1. monoclinic dicopper trioxide (#11): hybrid DFT (HSE06) calculated E_g^dir 1.41 eV